Simulation summary

| formula | case | functional | remark | result |
|---|---|---|---|---|
| OH-terminated amorphous SiO₂ (4.1 OH nm⁻²) | surface Si atom (bonded to 3 O, and to F of the adsorbate; level with the adsorbate-free surface's top heavy atom) beside adsorbed atomic F, coverage 0.69 × 10¹⁴ cm⁻² | PBEsol ΔSCF on r²SCAN+rVV10 geometries | its lab check passed, but had no case like this; one small patch, and a learned potential made the glass; the surface is metastable, as it has a lower form; a bond of the surface opens | core-level Si 2p3/2 binding energy (from the vacuum level of the adsorbate-free surface, calibrated to one measured line) 109.29 eV; core-level Si 2p3/2 binding-energy shift (relative to the substrate's own line) 0.71 eV |
| Si(100)-(2×1), with one OH and one H on each dimer, and every OH on the same side of the row | Si atom (in a molecule with no bond to the surface; bonded to N and 3 C; one of 2 alike) of intact adsorbed SiMe3(NHSiMe3), coverage 0.85 per nm² | HSE06 ΔSCF on r²SCAN+rVV10 geometries | its lab check passed, but had no case like this; the surface is metastable, as it has a lower form | core-level Si 2p3/2 binding energy (from the vacuum level of the adsorbate-free surface, calibrated to one measured line) 105.10 eV; core-level Si 2p3/2 binding-energy shift (relative to the substrate's own line) 1.42 eV |
| clean (010) face of orthorhombic NiSi (Pnma, shortest axis b) | surface Si atom (bonded to 4 Ni, and to N of the adsorbate; level with the adsorbate-free surface's top heavy atom) beside intact adsorbed NMe3, coverage 0.89 × 10¹⁴ cm⁻² | PBEsol ΔSCF on r²SCAN+rVV10 geometries | its lab check passed, but had no case like this; the thin slab distorts; the surface is metastable, as it has a lower form | core-level Si 2p3/2 binding energy (from the Fermi level, calibrated to one measured line) 100.18 eV; core-level Si 2p3/2 binding-energy shift (relative to the substrate's own line) 0.41 eV |